Simulation summary

According to r2SCAN+rVV10, an F atom (bonded to C, and to Hf of the surface) of intact adsorbed CF2 on OH-terminated amorphous HfO2 (6.7 OH nm⁻²) (coverage 0.84 per nm²) (remark: one small patch, and a learned potential made the glass; partly dissociated, with a bond stretched by over 18%; at best metastable, as a reacted form is lower; a bond of the surface opens) has a F–C bond length of 1.54 Å, a bond length between adsorbate F and surface Hf of 2.29 Å and a vertical distance above the highest heavy atom of the adsorbate-free surface of -1.4 Å.